Calculated properties

## cubic MgAgBi intermetallic (F-43m, No. 216), (110) surface
r2SCAN+rVV10 results
surface energy per unit area: 0.72 J m-2

## Sc4Pt7Ga6 (Im-3m), (211) surface
r2SCAN meta-GGA results
surface energy per unit area: 1.67 J m-2

## wurtz-stannite Ag2CdSiS4(120) slab
r2SCAN+rVV10 results
remark: perhaps lowered by a distortion
surface energy per unit area: 0.39 J m-2

## monoclinic zirconium zinc oxide (Zr4Zn2O) (C2/m, No. 12), (100) surface
r2SCAN meta-GGA results
surface energy per unit area: 1.57 J m-2

## orthorhombic barium tin sulfide (BaSnS3) (Pnma, No. 62), (012) surface
r2SCAN meta-GGA results
surface energy per unit area: 0.42 J m-2

## orthorhombic Li3Cu13 intermetallic (Amm2, No. 38), (122) surface
r2SCAN meta-GGA results
surface energy per unit area: 1.35 J m-2

## AgBi5Nb4O18 (Cm), (151) surface
r2SCAN+rVV10 results
surface energy per unit area: 1.07 J m-2

## Ti5CuSb2 (I4/mcm), (110) surface
r2SCAN meta-GGA results
surface energy per unit area: 1.35 J m-2

## tetragonal TiPt8 intermetallic (I4/mmm, No. 139), (411) surface
r2SCAN meta-GGA results
surface energy per unit area: 2.00 J m-2

## orthorhombic titanium germanide (Ti6Ge5) (Ibam, No. 72), (010) surface
r2SCAN meta-GGA results
surface energy per unit area: 1.59 J m-2

## orthorhombic HfTa3Ga2 intermetallic (Fmm2, No. 42), (131) surface
r2SCAN meta-GGA results
surface energy per unit area: 2.45 J m-2

## Cs2BeO2 (P21/c), (11-1) surface
r2SCAN meta-GGA results
surface energy per unit area: 0.26 J m-2

## orthorhombic TaCuAl intermetallic (Amm2, No. 38), (101) surface
r2SCAN meta-GGA results
surface energy per unit area: 2.52 J m-2

## orthorhombic CeNi6Zn6 intermetallic (Immm, No. 71), (010) surface, treated as non-magnetic
r2SCAN meta-GGA results
surface energy per unit area: 1.46 J m-2

## tetragonal barium cobalt germanide (BaCo2Ge2) (I4/mmm, No. 139), (103) surface, treated as non-magnetic
DFT (PBEsol) results
surface energy per unit area: 1.11 J m-2

## monoclinic cesium potassium aluminum oxide (CsK2AlO3) (C2/m, No. 12), (110) surface
r2SCAN meta-GGA results
surface energy per unit area: 0.39 J m-2

## rhombohedral Th2Mn2Co15 intermetallic (R-3m, No. 166), (11-23) surface
r2SCAN meta-GGA results
surface energy per unit area: 2.05 J m-2

## orthorhombic SrB4O7(010) slab (Pmn2_1, No. 31)
r2SCAN meta-GGA results
surface energy per unit area: 0.91 J m-2

## orthorhombic zirconium molybdenum nitride (ZrMoN2) (Pnma, No. 62), (112) surface
r2SCAN meta-GGA results
surface energy per unit area: 2.01 J m-2

## Fe5Ni2 (I4/mmm), (107) surface
r2SCAN meta-GGA results
surface energy per unit area: 2.40 J m-2

## cubic yttrium indium oxide (Y3In5O12) (Ia-3d, No. 230), (211) surface
r2SCAN meta-GGA results
remark: may be polar
surface energy per unit area: 1.36 J m-2

## Fe2GaAl (Pmmm), (110) surface
r2SCAN meta-GGA results
surface energy per unit area: 1.73 J m-2

## monoclinic zinc chromium fluoride (ZnCrF5) (C2/c, No. 15), (13-2) surface
r2SCAN+U results
surface energy per unit area: 0.71 J m-2

## orthorhombic BeGeN2(110) slab (Pna2_1, No. 33)
r2SCAN meta-GGA results
surface energy per unit area: 2.10 J m-2